Crystal & Symmetry & Case & Functional & Remark & Result \\
\hline
oxygen vacancy (V_O) close to the interface between amorphous Al2O3 and amorphous InGaZn4O7 & - & z = 0.2 Å into a-Al2O3 (z = 0 at interface 1), bonding neighbors: 1 Al, 1 Ga, 2 Zn & HSE & one site in one model; a metastable level; a nearby site is lower; a lower state of another sort isn't counted; not converged with the cell's size; this method missed its lab check; includes rebonding & vertical level above valence band of amorphous InGaZn4O7 (charge 0 to +1) 0.25 eV; relaxation energy after the vertical transition (charge 0 to +1) 1.96 eV; mass-weighted displacement ΔQ between the charge states (+1/0) 13.1 amu^½ Å \\
wurtzite ZnO alloyed with Sr at 33.3% of the cation sites & - & fully relaxed, single Zn32Sr16O48 SQS, single domain & DFT-LDA & not checked against measurements; linear only in small strains & piezoelectric constant e33 1.30 C/m²; piezoelectric constant e31 -1.14 C/m²; piezoelectric constant e15 -0.67 C/m²; piezoelectric constant e31,f of a clamped film -2.00 C/m² \\
ZrCo2Si2 & I4/mmm & - & RPBE & not checked against measurements & ballistic conductance per area (across the (001) plane) 0.748 ×10¹⁵ S/m²; ballistic conductance per area (across the (100) plane) 0.501 ×10¹⁵ S/m²; ballistic conductance per area (across the (110) plane) 0.488 ×10¹⁵ S/m²; ballistic conductance per area (across the (101) plane) 0.543 ×10¹⁵ S/m²; ballistic conductance per area (across the (111) plane) 0.515 ×10¹⁵ S/m²; ballistic conductance per area (mean over all planes) 0.594 ×10¹⁵ S/m² \\
gaseous RuF3(NH2) & - & name: amidotrifluororuthenium & B2GP-PLYP-D3(BJ)//ωB97X-D3(BJ) & not checked against measurements & anion vertical detachment energy 3.73 eV \\